{"compound": "MoHCp(CO) adsorbed on Mo(110)", "method": "optB88-vdW//rev-vdW-DF2", "remark": "the same calculation in rev-vdW-DF2 missed its lab check", "formation energy (against Mo(s), CH4(g), H2O(g) and H2(g)) [eV]": 4.01}
{"compound": "cyclo-CCHCH(O)CH₂CH₂CH adsorption structure on W(110)", "method": "RPBE//rev-vdW-DF2", "remark": "the same calculation in rev-vdW-DF2 missed its lab check", "formation energy (against H2O(g), CH4(g) and H2(g)) [eV]": 6.08}
{"compound": "atomic Si adsorbed on Si-terminated TiSi(210) (axes b < c < a)", "method": "r2SCAN+rVV10//rev-vdW-DF2", "remark": "the same calculation in rev-vdW-DF2 missed its lab check", "formation energy (against SiH4(g) and H2(g)) [eV]": 0.13}
{"compound": "Hf(MeCp)(NH2) adsorbed on Hf/N-terminated HfN(100)", "method": "r2SCAN+rVV10//rev-vdW-DF2", "remark": "the same calculation in rev-vdW-DF2 missed its lab check; the program warned about an electronic state", "formation energy (against Hf(s), CH4(g), NH3(g) and H2(g)) [eV]": 3.70}
{"compound": "H2O impurity (one molecule, intact or as two OH) in underdense amorphous InGaZnO₄ (5.24 g/cm³)", "system": "at a site beside a void where it rests at charge 0 as two hydroxyls, with O bonded to Zn at 1.99 Å, Zn at 2.04 Å, In at 2.25 Å, and O bonded to Zn at 2.02 Å, In at 2.18 Å, Fermi level at the conduction band minimum, against water vapour", "method": "hybrid DFT (HSE06)", "remark": "a learned potential made the glass; not checked against measurements, and a related check on crystals missed; without dispersion; one site in one model", "formation energy (charge 0) [eV]": -0.90}
{"compound": "CH₃CNHCH on Ir(111)", "method": "r2SCAN+rVV10//rev-vdW-DF2", "remark": "the same calculation in rev-vdW-DF2 missed its lab check", "formation energy (against CH4(g), NH3(g) and H2(g)) [eV]": 2.16}
{"compound": "Ru(CH2CHCHCH)(PhEt) adsorbed on Ru(10-11)", "system": "PhEt: ethylbenzene", "method": "rev-vdW-DF2", "remark": "this method missed its lab check", "formation energy (against Ru(s), CH4(g) and H2(g)) [eV]": 8.66}
{"compound": "CHCH₂CHC on Rh(211)", "method": "optB88-vdW//rev-vdW-DF2", "remark": "the same calculation in rev-vdW-DF2 missed its lab check", "formation energy (against CH4(g) and H2(g)) [eV]": 3.40}
{"compound": "interstitial H near the interface of GeO2 on Ge(001)", "system": "0.8 Å into the amorphous GeO2 from interface 1, bonded to 1 O at charge +1, bonded to 1 O at charge -1, Fermi level at the VBM of Ge, against H2 molecules", "method": "HISS", "remark": "one site in one model; includes a wider rearrangement of the stack; the H stays a proton, with its electrons on the stack's own atoms; not checked against measurements", "formation energy (charge -1) [eV]": 1.55}
{"compound": "Ta((CH3)3CNH)(NH3) adsorbed on N-terminated ε-TaN(10-11)", "method": "RPBE//rev-vdW-DF2", "remark": "the same calculation in rev-vdW-DF2 missed its lab check", "formation energy (against Ta(s), CH4(g), NH3(g) and H2(g)) [eV]": 2.77}
{"compound": "vacant O site near the boundary between non-crystalline HfO₂ and non-crystalline InGa₃Zn₂O₈", "system": "layer: amorphous HfO₂, distance from interface 2: 4.2 Å, bonded atoms: 3 Hf, Fermi level: VBM of a-InGa₃Zn₂O₈, reference: O₂ molecules", "method": "DFT (r2SCAN)", "remark": "one site in one model; not converged with the cell's size; a lower structure may be missing; not checked against measurements", "formation energy (charge +2) [eV]": 0.46}
{"compound": "interstitial molecular O₂ in amorphous In-Ga-Zn-O with In:Ga:Zn of 5:1:6", "system": "void-adjacent site where it sits as triplet O₂ in charge state 0, neither O bonded to a metal, EF at the CBM, relative to O₂ gas", "method": "HISS", "remark": "a learned potential made the glass; not checked against measurements, and a related check on crystals missed; without dispersion; one site in one model", "formation energy (charge 0) [eV]": 0.75, "formation energy (charge -1) [eV]": -0.47, "formation energy (charge -2) [eV]": -0.56}
{"compound": "an interstitial O2 molecule in amorphous In-Ga-Zn oxide (In:Ga:Zn = 5:1:3)", "system": "mean over sites beside voids, Fermi level at the conduction band minimum, against O2 gas", "method": "DFT (r2SCAN)", "remark": "a learned potential made the glass; not checked against measurements, and a related check on crystals missed; without dispersion", "formation energy (charge 0) [eV]": 0.66, "formation energy (charge -1) [eV]": 0.36, "formation energy (charge -2) [eV]": 0.47}
{"compound": "Si₂/δ-Ni₂Si(100) (Ni-terminated, axes b < a < c)", "method": "r2SCAN+rVV10//rev-vdW-DF2", "remark": "the same calculation in rev-vdW-DF2 missed its lab check", "formation energy (against SiH4(g) and H2(g)) [eV]": -1.53}
{"compound": "an O vacancy near the interface of amorphous ZrO2 on amorphous Al2O3", "system": "3.0 Å into the amorphous Al2O3 from interface 1, at a site bonded to 3 Al, Fermi level at the VBM of amorphous ZrO2, against O2 molecules", "method": "hybrid DFT (HSE06)", "remark": "one site in one model; not checked against measurements", "formation energy (charge +1) [eV]": 2.34, "formation energy (charge 0) [eV]": 6.23}
{"compound": "single Cl-for-O substitution in an amorphous oxide with cation composition In:Ga:Zn = 1:4:1", "system": "original site bonds O–Ga 1.91 Å, O–Zn 1.92 Å, O–In 2.44 Å, EF = E_CBM, chemical potentials from ½Cl₂ and ½O₂", "method": "DFT (r2SCAN)", "remark": "a learned potential made the glass; not checked against measurements; one site in one model; includes a lasting rearrangement of the glass", "formation energy (charge -1) [eV]": 3.51}
{"compound": "substitutional N on the O site in amorphous Ga-Zn-O (Ga:Zn = 5:1)", "system": "at an O site with original Ga–O bond lengths of 1.79, 1.88 and 1.91 Å, EF at the CBM, referenced to ½N₂ and ½O₂", "method": "DD-PBE0", "remark": "a learned potential made the glass; not checked against measurements, and a related check on crystals missed; a single hole may be bound too weakly; one site in one model", "formation energy (charge 0) [eV]": 4.66}
{"compound": "TiH(N(CH3)2)2Cl adsorbed on Al-terminated γ-TiAl(110)", "method": "optB88-vdW//rev-vdW-DF2", "remark": "the same calculation in rev-vdW-DF2 missed its lab check", "formation energy (against Ti(s), CH4(g), NH3(g), HCl(g) and H2(g)) [eV]": -1.47}
{"compound": "Mo((CH3)3CN)2 adsorbed on Si-terminated hexagonal MoSi2(10-11)", "method": "RPBE//rev-vdW-DF2", "remark": "the same calculation in rev-vdW-DF2 missed its lab check", "formation energy (against Mo(s), CH4(g), NH3(g) and H2(g)) [eV]": 7.87}
{"compound": "interstitial H near the interface of Si4O5N2 on Si(001)", "system": "5.5 Å into the Si from interface 1, bonded to 2 Si at charge +1, bonded to 1 Si at charge -1, Fermi level at the VBM of Si, against H2 molecules", "method": "DFT (r2SCAN)", "remark": "one site in one model; not checked against measurements", "formation energy (charge +1) [eV]": 0.91, "formation energy (charge 0) [eV]": 1.50}
{"compound": "cyclo-C(CH₂CH₃)CH₂CH₂CH₂CH₂ adsorbed on the Al/Ir-terminated IrAl(110) surface", "method": "RPBE//rev-vdW-DF2", "remark": "the same calculation in rev-vdW-DF2 missed its lab check", "formation energy (against CH4(g) and H2(g)) [eV]": 7.16}
{"compound": "CN on Al/Co-terminated CoAl(110)", "method": "rev-vdW-DF2", "remark": "this method missed its lab check", "formation energy (against CH4(g), NH3(g) and H2(g)) [eV]": 1.63}
{"compound": "Mo(NH₂)(HI)I₃ adsorbed on the Mo/N-terminated (001) surface of β-Mo₂N", "method": "rev-vdW-DF2", "remark": "this method missed its lab check; the program warned about an electronic state; some starts fell apart, so it may be short-lived", "formation energy (against Mo(s), HI(g), NH3(g) and H2(g)) [eV]": -7.06}
{"compound": "an interstitial O2 molecule in amorphous In2O3", "system": "at a site beside a void where it rests at charge 0 as a triplet O2 molecule, with O bonded to In at 2.62 Å, In at 2.64 Å, and O bonded to no metal, Fermi level at the conduction band minimum, against O2 gas", "method": "HSE06 (relaxed in HSE06)", "remark": "a learned potential made the glass; not checked against measurements, and a related check on crystals missed; without dispersion; one site in one model", "formation energy (charge 0) [eV]": 1.39, "formation energy (charge -1) [eV]": 0.94, "formation energy (charge -2) [eV]": 0.91}
{"compound": "interstitial Cl in amorphous In-Zn-O with an In/Zn atomic ratio of 1/3", "system": "where at charge -1 it settles as chloride, Cl forming a 2.49 Å bond to Zn and a 2.83 Å bond to In, Fermi level at the bottom of the conduction band, ½Cl₂ as the reference state", "method": "hybrid DFT (HSE06)", "remark": "a learned potential made the glass; not checked against measurements; one site in one model", "formation energy (charge -1) [eV]": -0.54}
{"compound": "substitutional F on the O site in amorphous Ga-Zn-O (Ga:Zn = 1:5)", "system": "site: O, original bonds: Zn 1.96/2.00/2.02/2.03 Å, Fermi level: CBM, reference states: ½F₂ and ½O₂", "method": "DFT (r2SCAN)", "remark": "a learned potential made the glass; not checked against measurements; one site in one model", "formation energy (charge +1) [eV]": -0.70}
{"compound": "interstitial molecular O₂ in amorphous In-Ga-Zn-O with In:Ga:Zn of 3:1:2", "system": "void-adjacent site where it sits as triplet O₂ in charge state 0, neither O bonded to a metal, EF at the CBM, relative to O₂ gas", "method": "DFT (r2SCAN)", "remark": "a learned potential made the glass; not checked against measurements, and a related check on crystals missed; without dispersion; one site in one model; includes a lasting rearrangement of the glass", "formation energy (charge -2) [eV]": -0.14}
{"compound": "CH3CH(CH3)NC(CH3)O adsorbed on Cu(111)", "method": "r2SCAN+rVV10//rev-vdW-DF2", "remark": "the same calculation in rev-vdW-DF2 missed its lab check", "formation energy (against CH4(g), H2O(g), NH3(g) and H2(g)) [eV]": 3.97}
{"compound": "CH₃CH(C)NC(CH₃)O on Co(0001)", "method": "RPBE//rev-vdW-DF2", "remark": "the same calculation in rev-vdW-DF2 missed its lab check", "formation energy (against CH4(g), NH3(g), H2O(g) and H2(g)) [eV]": 6.99}
{"compound": "one H atom captured in an O vacancy in a-InGaZnO_x (In:Ga:Zn = 4:2:3)", "system": "mean over 3 sites with 1 In + 1 Ga + 2 Zn around the site, Fermi level at the conduction band minimum, against ½O2 and ½H2", "method": "hybrid DFT (HSE06)", "remark": "a learned potential made the glass; not checked against measurements", "formation energy (charge +1) [eV]": 3.28}
{"compound": "vacant O site near the boundary between non-crystalline HfO₂ and non-crystalline In₂O₃", "system": "4.2 Å into a-In₂O₃ from interface 2, 4 In neighbors (EF = E_VBM of a-In₂O₃, μ set by O₂ molecules)", "method": "DFT (r2SCAN)", "remark": "one site in one model; not converged with the cell's size; not checked against measurements", "formation energy (charge 0) [eV]": 3.64}
{"compound": "SiN(C(CH3)(NCH(CH3)2))(CH(CH3)2) adsorbed on Co/Si-terminated CoSi2(110)", "method": "RPBE//rev-vdW-DF2", "remark": "the same calculation in rev-vdW-DF2 missed its lab check", "formation energy (against CH4(g), NH3(g), SiH4(g) and H2(g)) [eV]": 7.79}